Formula & Symmetry & System & Functional & Result \\
\hline
ordered Ta$_{0.25}$Nb$_{0.75}$O$_2$(100) slab & Cmmm & film thickness 6.9 Å & DFT (PBEsol) & mean distance to the nearest neighbour 1.954 Å; distance between the film's outermost nuclei 6.503 Å; shortest distance between two atoms 1.868 Å \\
ordered PbTe$_{0.75}$Se$_{0.25}$ & - & 2D slab & DFT (r2SCAN) & ionization potential 4.56 eV \\